We ran HSE06 on a nanosheet of ordered W0.5Mo0.5O3 (remark: doubtful) and found that its electron affinity is 7.93 eV.